Simulation summary

1T-SnSe2 (P-3m1), +4.5% shear strain between [11-20] and [1-100] / HSE06+D3 / calculated energy gap 1.17 eV [experiment: unstrained SnSe2 (P-3m1): band gap 1.0 eV]